formula; space group; case; method; remark; result
non-crystalline Hf2Si2O5N2; -; one H2 molecule, at one cell's bottleneck, in a ring of 3 Hf, 2 Si, 2 N and 3 O atoms, centred 1.61 Å from the nearest atom of the undisturbed glass, closest contact H to O 1.75 Å; transition-state theory on r2SCAN+rVV10; "not checked against measurements; a learned potential made the glass; uncertain by an order of magnitude or more; a real film may be far more permeable"; "log10 of that cell's dilute-gas permeability in mol/(m s Pa) at 25 °C -32.4; log10 of that cell's dilute-gas permeability in mol/(m s Pa) at 200 °C -25.4; log10 of that cell's dilute-gas permeability in mol/(m s Pa) at 400 °C -21.9; log10 of that cell's dilute-gas permeability in mol/(m s Pa) at 900 °C -18.3"
BPSG (Si28B6P4O75 model, Si:B:P = 14:3:2); -; reaction P-O + HBr → P-Br + H-O of one molecule with one P-O bond, one selected 1.58 Å bond with a low TS and a low product, the attacked P bonded to 4 O, the leaving O bonded to 1 P and 1 Si at 137° to the bond; PBE0-D3(BJ) on r2SCAN+rVV10 geometries; "not checked against measurements; the glass is a bond-switching model"; encounter complex energy relative to the infinitely separated molecule and glass -0.53 eV
clean Ir(111); -; "C atom (in C4H10AlO; bonded to H, O and 2 C) of the adsorbed product of the step AlMe2(OiPr) → AlMe(OiPr)* + Me*, areal coverage of 0.98 per square nanometer"; r2SCAN on r2SCAN+rVV10 geometries; the product may have lower forms; "Q_Bader of C (ground state) 0.48 e; Bader charge on C in the core-hole state, including the charge of the hole -0.57 e; core-hole-induced increase in the adsorbate's Bader electron count (overestimates CT) 0.48"
reaction Hf(CH3O)(MeCp)2(CH2)* → Hf(CH3O)(MeCp)2* + CH2* on Hf/N-terminated HfN(100); -; -; r2SCAN+rVV10//rev-vdW-DF2; this method puts whole depositions too far uphill; ΔE of reaction with adsorbates at infinite separation 0.35 eV
bimolecular gas-phase exchange MoO2Cl2 + GeH4 → MoH(O)2Cl + GeH3Cl; -; -; ωB97X-D3(BJ); -; "d(Mo–H) of the new bond in the first product 1.70 Å; Mayer bond order of the new Mo-H bond in the first product 0.93; Hirshfeld charge of Mo in the first product 0.86 e; interatomic distance R(Ge-Cl) of the newly created bond in the second product 2.15 Å; Mayer's bond order for the new germanium-chlorine bond in the second-listed product 1.01; Hirshfeld charge on Ge in the second product 0.33 e"
perovskite cell of 8 SrTiO3 units with co-substitution of 2 Sr by Ba and 2 Ti by Hf; -; 1 SQS, stress = 0, SG Cc, pseudocubic a ≤ b ≤ c; r2SCAN+rVV10; "not checked against measurements; the cell is polar, so this may be a frozen ferroelectric's response; omits the quantum motion that keeps real SrTiO3 non-polar; includes local shifts around the defects"; formal-charge ionic polarization 17.4 μC/cm2
a shorted capacitor of polar (Pca21) ZrO2 (111) between Ru(0001) electrodes; -; 6 cation planes thick, hcp Ru strained to fit the film, abrupt single-domain model, polarization counted from cubic fluorite, with 1/2 H added for each outermost cation at its top interface, polarized away from the top interface; RPBE on r2SCAN+rVV10 geometries; not checked against measurements; E⊥ in the film (normal to the film plane, negative if opposing P) 0.9 MV/cm
C-type yttrium oxide; -; Hf_Y-F_O pair, charge -1, spin 1/2, on the Y site with 6 O at a mean 2.28 Å, about C1 symmetry, nucleus: Y with 6 O at 2.24 to 2.38 Å, 3.71 Å from the atom with the most spin; r2SCAN on HSE06 geometries; "hardly checked against measurements for such a metal; the orbital term is left out, and may be large; the isotropic part lacks core polarization"; "isotropic HFCC of ⁸⁹Y -18.3 MHz; anisotropic ⁸⁹Y hyperfine parameter b (A∥ = a + 2b) -3.09 MHz"
beta-gallium oxide; C2/m; point defect Au_Ga, charge +1, spin 1/2, on the Ga site with 6 O at a mean 2.00 Å, about C1 symmetry, nucleus: Ga with 4 O at 1.83 to 1.85 Å, 3.42 Å from the atom with the most spin; HSE06; the isotropic part lacks core polarization; "principal value of A(⁶⁹Ga) closest to zero -16.2 MHz; intermediate-magnitude principal value of the ⁶⁹Ga hyperfine tensor -24.1 MHz; ⁶⁹Ga A-tensor eigenvalue of largest magnitude -24.6 MHz"
bare Ru(0001) plus 15.9 O/nm²; -; one impact of a neutral 25 eV Ar atom, along the normal, straight-in line passing 0.79 Å from O (z = +1.2 Å) and 0.77 Å from Ru (z = 0), z from the top, slab at 0 K, when the projectile feels its largest force; RPBE on r2SCAN geometries; "not checked against measurements; one trajectory, not a mean"; potential energy relative to the slab at rest and the projectile at infinity 18.56 eV
molybdenum disilicide; I4/mmm; (001) cleavage through a layer of substitutional Re on Mo sites, C11b-type structure, Re coverage 2.44 nm⁻² (1 per 4 in-plane primitive cells), neutral supercell, cut across a 1.33 Å interplanar gap, both faces Si-terminated; r²SCAN; -; "rigid decohesion energy at an opening of 0.25 Å 0.408 J m-2; rigid decohesion energy at an opening of 0.45 Å 1.056 J m-2; rigid decohesion energy at an opening of 0.57 Å 1.487 J m-2; rigid decohesion energy at an opening of 0.65 Å 1.776 J m-2; rigid decohesion energy at an opening of 0.9 Å 2.631 J m-2; rigid decohesion energy at an opening of 1.4 Å 3.876 J m-2"
interstitial H in amorphous Ga-Sn-Zn oxide (Ga:Sn:Zn = 1:2:4); -; mean over sites; r²SCAN; "a learned potential made the glass; not checked against measurements; leaves out levels buried in the valence band, so may be too shallow"; filled Kohn–Sham defect state relative to the conduction-band bottom, charge -1, hydroxyl neighbouring two trapped electrons -0.53 eV
abstraction Ti(CH3)Cl3(g) + SiH3(g) → Ti(CH3)Cl2(g) + SiH3Cl(g); -; -; r2SCAN-D4//ωB97X-D3(BJ); the same calculation in ωB97M-V missed its lab check on transition metals' reaction enthalpies; ΔrH(298 K) -9.8 kJ mol⁻¹
2H-aluminum nitride; -; Y_Al-Hf_Al pair, charge 0, spin 1/2, about C1 symmetry, nucleus: Al with 4 N at 1.86 to 1.90 Å, 3.14 Å from the atom with the most spin; HSE06; -; "²⁷Al quadrupolar coupling constant -3.56 MHz; asymmetry parameter η 0.41; net spin within the atom's Voronoi cell 0.005 electrons; PAW-sphere s spin population of the atom 0.002 electrons; atomic p spin population ρp (PAW sphere) 0.002 electrons; d-projected spin magnetization within the atom's PAW sphere 0.001 electrons"
alpha-quartz silica; P3221; K_i-C_O pair, charge +1, spin 1, about C1 symmetry, nucleus: O with 2 Si at 1.62 to 1.63 Å and 1 K at 3.21 Å, 2.74 Å from the atom with the most spin; HSE06; -; "isotropic ¹⁷O HFCC -12.7 MHz; A_dip(¹⁷O) (A∥ = A_iso + 2A_dip) -1.67 MHz; ¹⁷O CQ -5.26 MHz; asymmetry parameter η 0.17; net spin within the atom's Voronoi cell 0.028 electrons; PAW-sphere s spin population of the atom 0.003 electrons"
clean GaN(10-10); -; "band of the skeletal bend at N bonded to two C, Ga and Hf (mixed with the skeletal bend at Ga bonded to four N; one mode per cell) at the reacting site after the step Hf(NMe2)4 → Hf(NMe2)3* + NMe2*, supercell cross-section 1.0 nm²"; PBEsol; "not checked against measurements; the product may have lower forms; rough, from few k-points"; IR intensity per cell summed over both in-plane directions 54 km/mol
HfO2; Pca21; Al on Hf's site next to Ta on Hf's site, in its lowest form at each charge; HSE06; "the supercell may bias an open shell's anisotropy; it may have changed its form; not checked against measurements"; change in defect formation energy at -2% biaxial strain in the (001) plane for charge state -1, with the Fermi level at the VBM -258 meV
C interstitial near the interface of SiO2 on the (0001) and (000-1) faces of 4H-SiC, model 3; -; interface 2 of a-SiO2 with the carbon face, (000-1), of 4H-SiC, depth 0.6 Å in the SiO2, 1 C + 1 O bonds in the +2 charge state, 1 C + 1 H + 1 O + 1 Si bonds in the -2 charge state; HSE06; "one site in one model; includes a wider rearrangement of the stack; this method missed its lab check; includes rebonding"; mass-weighted structural difference between the equilibrium geometries in charge states +2 and 0 6.6 amu^½ Å
hexagonal boron nitride; -; O_N-Mg_B pair, at the measured lattice, charge -1, spin 1/2, about Cs symmetry, nucleus: Mg with 3 N at 1.92 to 2.29 Å and 1 O at 2.01 Å, part of the defect, 2.39 Å from the atom with the most spin; HSE06; the isotropic part lacks core polarization; "²⁵Mg A-tensor eigenvalue closest to zero -45.9 MHz; principal value of A(²⁵Mg) with the second-largest magnitude -45.9 MHz; principal value of A(²⁵Mg) with the greatest magnitude -57.9 MHz"
clean W(110); -; intact adsorbed HNMe2, areal coverage of 0.88 per square nanometer; r2SCAN on r2SCAN+rVV10 geometries; -; electron work function (EWF) with adsorbate 3.96 eV
Si2Cl6(ad) → SiCl2SiCl3(ad) + Cl(ad) on Co/Si-terminated CoSi(100) precovered with 20.5 × 10¹⁴ Co atoms/cm²; -; cell cross-section 1.17 nm^2; r2SCAN+rVV10//rev-vdW-DF2; "the same calculation in rev-vdW-DF2 missed its lab check on clean surfaces' barriers; the energy of spin polarization is rev-vdW-DF2's; the slab's lower magnetic state isn't used; further bonds break past the saddle"; ETS relative to the gas-phase reactant -1.30 eV
wurtzite Al0.67Sc0.33N(0001) film sandwiched between two Mo(110) electrodes under short-circuit boundary conditions; -; 8 cation planes thick, ordered alloy with zigzag chains of the rarer cation, bcc Mo strained to fit the film, abrupt single-domain model, with Hf in place of all the outermost cations at its top interface, at the bottom electrode; LDA on r2SCAN+rVV10 geometries; "the same calculation in r2SCAN+rVV10 missed its lab check; includes any change in the interface's bonding"; switching-induced shift of the electron injection barrier (P away from minus toward the electrode) -0.49 eV
θ-CuAl2(101), Al/Cu-terminated, covered by an atomic C adlayer; -; cell cross-section 1.41 nm^2; rev-vdW-DF2; the surface itself rearranges; "φ (coverage 0.7 nm⁻²) 4.56 eV; average Bader charge per adsorbate at a coverage of 0.7 nm⁻² -2.64 e"
gaseous NiF2; -; name: nickel difluoride; binary-encounter-Bethe (BEB) theory on G0W0 levels//ωB97X-D3(BJ); not checked against measurements; "total ionization cross section at an incident electron energy of 200 eV 5.40 Å²; total ionization cross section at an incident electron energy of 500 eV 3.83 Å²; total ionization cross section at an incident electron energy of 1000 eV 2.53 Å²"